We ran PBE on a (010)-oriented surface of monoclinic Ni2GeSi (space group P21/m) (6.8 Å thick film) and found that its electronic DOS in a window of about ±0.2 eV centered on the Fermi energy is 0.451 states/eV per atom.
We ran PBEsol on a (110)-oriented surface of osbornite (TiN) (7.4 Å thick film) and found that its electronic DOS in a window of about ±0.2 eV centered on the Fermi energy is 0.493 states/eV per atom.
We ran PBE on a (110)-oriented surface of tetragonal WGe2 (space group I4/mmm) (11.7 Å thick film) and found that its electronic DOS in a window of about ±0.2 eV centered on the Fermi energy is 0.578 states/eV per atom.
When a (10-10)-oriented surface of L11 CuNi (space group R-3m) (3.6 Å thick film) is calculated with PBEsol, the electronic DOS in a window of about ±0.2 eV centered on the Fermi energy is 1.341 states/eV per atom, the spin polarisation of the electronic states near the Fermi level is -68.04 % and the largest atomic spin magnetic moment is 0.586 μB.
We ran r2SCAN on a (010)-oriented surface of orthorhombic NiCoGe2 (space group Pmc21) (5.9 Å thick film) and found that its electronic DOS in a window of about ±0.2 eV centered on the Fermi energy is 0.387 states/eV per atom.
When a (001)-oriented surface of monoclinic Cu5Ni (space group P2/m) (6.2 Å thick film) is calculated with PBEsol, the electronic DOS in a window of about ±0.2 eV centered on the Fermi energy is 0.540 states/eV per atom.
When a (111)-oriented surface of cubic AgAl3 (space group Pm-3m) (11.6 Å thick film) is calculated with PBE+D3, the electronic DOS in a window of about ±0.2 eV centered on the Fermi energy is 0.424 states/eV per atom.
When a (0001)-oriented surface of hexagonal TaGe2 (space group P6222) (6.7 Å thick film) is calculated with PBE, the electronic DOS in a window of about ±0.2 eV centered on the Fermi energy is 0.933 states/eV per atom.
We ran BLYP on the (110) surface of FePtNi2 (space group Imma) (6.3 Å film) and found that its electronic DOS in a window of about ±0.2 eV centered on the Fermi energy is 0.934 states/eV per atom, its spin polarisation of the electronic states near the Fermi level is -58.81 % and its largest atomic spin magnetic moment is 3.093 μB.
When tetragonal PbYPS (space group P4/mmm) is calculated with PBE, the electronic DOS in a window of about ±0.2 eV centered on the Fermi energy is 0.067 states/eV per atom.
When a (010)-oriented surface of orthorhombic TiZr3N2 (space group Amm2) (11.5 Å thick film) is calculated with r2SCAN, the electronic DOS in a window of about ±0.2 eV centered on the Fermi energy is 0.762 states/eV per atom.
We ran RPBE+D3 on a (100)-oriented surface of tetragonal Sn5Li2 (space group P4/mbm) (5.1 Å thick film) and found that its electronic DOS in a window of about ±0.2 eV centered on the Fermi energy is 0.446 states/eV per atom.
When a (010)-oriented surface of orthorhombic Sn8AuPd (space group C222) (5.8 Å thick film) is calculated with r2SCAN (remark: doubtful), the electronic DOS in a window of about ±0.2 eV centered on the Fermi energy is 0.164 states/eV per atom.
We ran PBE on a (110)-oriented surface of cubic CeS (space group Fm-3m) (22.1 Å thick film) (remark: doubtful) and found that its electronic DOS in a window of about ±0.2 eV centered on the Fermi energy is 2.942 states/eV per atom.
We ran AM05 on a slab model of the (111) surface of Co (thickness ~8 Å, Fe replacing the outermost Co atoms) and found that its electronic DOS in a window of about ±0.2 eV centered on the Fermi energy is 1.281 states/eV per atom, its spin polarisation of the electronic states near the Fermi level is -50.71 % and its largest atomic spin magnetic moment is 2.397 μB.
When hexagonal BaSi2 (space group P6/mmm) is calculated with PBE, the electronic DOS in a window of about ±0.2 eV centered on the Fermi energy is 0.578 states/eV per atom.
When a (010)-oriented surface of monoclinic Mg2PdPt (space group C2/m) (7.5 Å thick film) is calculated with r2SCAN, the electronic DOS in a window of about ±0.2 eV centered on the Fermi energy is 0.377 states/eV per atom.
When the (11-20) surface of WSiC2 (space group R3m) (9.3 Å film) is calculated with r2SCAN, the electronic DOS in a window of about ±0.2 eV centered on the Fermi energy is 0.364 states/eV per atom.
When cubic ZnReHf2 (space group Fm-3m) is calculated with PBEsol, the electronic DOS in a window of about ±0.2 eV centered on the Fermi energy is 0.511 states/eV per atom and the mean Fermi speed is 3.970 10⁵ m/s.
When a (100) film of WMoSi4 (about 8 Å thick ({001} on the underlying tetragonal axes), with Al for the outermost Si) is calculated with optB86b-vdW, the electronic DOS in a window of about ±0.2 eV centered on the Fermi energy is 0.762 states/eV per atom.
We ran rev-vdW-DF2 on a two-dimensional crystal of monoclinic ReMoS2Se2 (space group Cm) (thickness of 2 layers) and found that its electronic DOS in a window of about ±0.2 eV centered on the Fermi energy is 0.437 states/eV per atom.
When a (11-20)-oriented surface of trigonal SnPdAg2 (space group P3m1) (9.2 Å thick film) is calculated with PBEsol (remark: doubtful), the electronic DOS in a window of about ±0.2 eV centered on the Fermi energy is 0.407 states/eV per atom.
We ran PBE on a (10-10)-oriented surface of hexagonal PdBi (space group P63/mmc) (7.4 Å thick film) and found that its electronic DOS in a window of about ±0.2 eV centered on the Fermi energy is 0.783 states/eV per atom.
We ran LDA on the (10-11) surface of NiAl (space group P6/mmm) (7.6 Å film) and found that its electronic DOS in a window of about ±0.2 eV centered on the Fermi energy is 0.639 states/eV per atom.